Computed values

cleavage of HI* to H* + I* on Ir(111) with a preadsorbed Cl adlayer of areal density 7.8 nm⁻², 1.03 nm² surface supercell | harmonic transition-state theory on optB88-vdW//rev-vdW-DF2 (remark: the same calculation in rev-vdW-DF2 missed its lab check on clean surfaces' barriers; the search may have missed a lower arrangement of the layer; any barrier to entering the layer is left out) | log10 of the reaction probability per collision from the gas (300 °C, if the layer doesn't block it): -1.0